Simulation summary

According to rev-vdW-DF2, CH3CHOH adsorbed on I-precovered Mo(110) with 5.3 I atoms per nm² (1.12 nm² cell) (remark: this method missed its lab check on clean surfaces; the layer rearranges into a higher form than its reference, and a lower one may exist) has a formation energy taking CH4(g), H2O(g) and H2(g) as reference states of 1.83 eV and a ΔE_ads relative to the clean surface (positive = weaker adsorption) of 0.85 eV.

According to DFT-HSE06, N on O's site in amorphous Ga-Zn oxide (Ga:Zn = 2:1) (mean over 7 sites with 3 Ga around the defect's anion, Fermi level at the conduction band minimum, against ½N2 and ½O2) (remark: a learned potential made the glass; not checked against measurements, and a related check on crystals missed; a single hole may be bound too weakly) has an E_f (q = 0) of 4.51 eV.

According to DD-PBE0, interstitial oxygen in amorphous indium gallium zinc oxide (In:Ga:Zn = 2:1:3) (at a site where it rests at charge 0 as a peroxide ion, with O bonded to Zn at 2.01 Å, Ga at 2.13 Å, Zn at 2.39 Å, and O bonded to Zn at 1.98 Å, Zn at 2.09 Å, In at 2.50 Å, Fermi level at the conduction band minimum, against ½O2) (remark: a learned potential made the glass; not checked against measurements, and a related check on crystals missed; a single hole may be bound too weakly; one site in one model) has an E_f (q = -1) of 0.17 eV.

At the r²SCAN+rVV10//rev-vdW-DF2 level, NH2NH adsorbed on Ir(211) precovered with 1.6 (MeCp) per nm² (1.82 nm² cell) (remark: the same calculation in rev-vdW-DF2 missed its lab check on clean surfaces) shows a formation energy (reference species: NH3(g), H2(g)) of 0.30 eV.

According to DFT-HSE06, H_i near the Al2O3/In0.5Ga0.5As(110) interface (8.0 Å into the In0.5Ga0.5As from interface 2, the lower (110) face of In0.5Ga0.5As against Al2O3, bonded to 1 As at charge +1, bonded to 1 Ga at charge -1, Fermi level at the VBM of In0.5Ga0.5As, against H2 molecules) (remark: one site in one model; its depth differs with its charge; not checked against measurements) has an E_f (q = +1) of 0.65 eV and an E_f (q = -1) of 1.99 eV.

At the rev-vdW-DF2 level, SiH2CH3 adsorbed on the Si-terminated NbSi2(10-12) surface precovered with 13.7 Si atoms/nm² (1.53 nm² cell) (remark: this method missed its lab check on clean surfaces; the layer has a lower arrangement that the search missed) shows a formation energy taking CH4(g), SiH4(g) and H2(g) as reference states of -0.53 eV and a ΔE_ads relative to the clean surface (positive = weaker adsorption) of 0.33 eV.

At the DFT-HSE06 level, a near-interface V_Si in the Si(001)/SiO2 system, interface model 3 (0.5 Å into the Si from interface 1, at a site bonded to 4 Si, Fermi level at the VBM of Si, against Si) (remark: one site in one model; includes a wider rearrangement of the stack; not checked against measurements) shows an E_f (q = 0) of 0.65 eV.

According to RPBE//rev-vdW-DF2, the C(CH3)CH2CH2CHCH ring adsorbed on Rh(100) (remark: the same calculation in rev-vdW-DF2 missed its lab check) has a formation energy (reference species: CH4(g), H2(g)) of 6.11 eV.

According to DFT-HSE06, near-interfacial V_O in an amorphous ZrO2/Al2O3 bilayer, both layers amorphous (0.0 Å into the amorphous Al2O3 from interface 1, at a site bonded to 2 Al + 1 Zr, Fermi level at the VBM of amorphous ZrO2, against O2 molecules) (remark: one site in one model; a lower structure may be missing; not checked against measurements) has an E_f (q = +2) of -3.29 eV.

At the RPBE//rev-vdW-DF2 level, SiH3SiHSiH3 adsorbed on Si-terminated tetragonal MoSi2(112) precovered with 1.8 C6H6 per nm² (1.65 nm² cell) (remark: the same calculation in rev-vdW-DF2 missed its lab check on clean surfaces) shows a formation energy (reference species: SiH4(g), H2(g)) of 0.29 eV.

According to rev-vdW-DF2, CH3CHOH adsorbed on Ru(0001) precovered with 1.3 hfac per nm² (1.59 nm² cell, hfac: hexafluoroacetylacetonate) (remark: this method missed its lab check on clean surfaces) has a formation energy taking CH4(g), H2O(g) and H2(g) as reference states of 1.00 eV.

At the rev-vdW-DF2 level, OH on Si-precovered (14.4 Si/nm²) Ru/Si-terminated CsCl-type RuSi(110) (0.97 nm² cell) (remark: this method missed its lab check on clean surfaces; the surface itself rearranges; an adsorbed state may be short-lived) shows a formation energy (reference species: H2O(g), H2(g)) of -0.98 eV and a ΔE_ads relative to the clean surface (positive = weaker adsorption) of -0.58 eV.

According to HISS, interstitial Cl in amorphous In-Ga-Zn oxide (In:Ga:Zn = 2:1:1) (mean over sites, Fermi level at the conduction band minimum, against ½Cl2) (remark: a learned potential made the glass; not checked against measurements) has an E_f (q = -1) of -1.39 eV.

At the DFT-r2SCAN level, interstitial C near the interface of Al2O3 on 4H-SiC(0001) (4.0 Å into the amorphous Al2O3 from interface 2, the C face, (000-1), of 4H-SiC against Al2O3, bonded to 1 Al + 2 O at charge +2, bonded to 5 Al at charge -4, Fermi level at the VBM of 4H-SiC, against graphite) (remark: one site in one model; includes a wider rearrangement of the stack; not checked against measurements) shows an E_f (q = 0) of 3.16 eV.

At the r²SCAN+rVV10//rev-vdW-DF2 level, HfCp(NH)Cl adsorbed on Hf/N-terminated HfN(100) (remark: the same calculation in rev-vdW-DF2 missed its lab check) shows a formation energy referenced to solid Hf and gas-phase CH4, HCl, NH3 and H2 of 0.36 eV.

At the optB88-vdW//rev-vdW-DF2 level, atomic H coadsorbed with a pre-existing CO adlayer (11.2 nm⁻²) on Al-terminated RuAl(100) (1.07 nm² cell) (remark: the same calculation in rev-vdW-DF2 missed its lab check on clean surfaces; an adsorbed state may be short-lived) shows a formation energy referenced to gas-phase H2 of -0.13 eV and a ΔE_ads relative to the clean surface (positive = weaker adsorption) of 0.12 eV.